Pt2GeSi (space group P21/m); GGA-PBE; density of states within about 0.2 eV of the Fermi energy: 0.259 states/eV per atom
Fe<sub>2</sub>Pt<sub>3</sub>Ni<sub>3</sub> intermetallic (space group P4mm), biaxially strained by -2% in the (001) plane; GGA-PBE; density of states within about 0.2 eV of the Fermi energy: 0.827 states/eV per atom; DOS spin polarization near E<sub>F</sub>: -54.38 %; maximum site-projected spin moment: 3.120 Bohr magnetons
HfZrVN3 (space group P3m1), -0.8% biaxial strain in the (0001) plane; revTPSS (remark: doubtful); density of states within about 0.2 eV of the Fermi energy: 0.493 states/eV per atom
HgNb<sub>2</sub> intermetallic (space group P6<sub>3</sub>/mmc), lattice fixed to that of MgNb<sub>2</sub>; PW91; density of states within about 0.2 eV of the Fermi energy: 0.597 states/eV per atom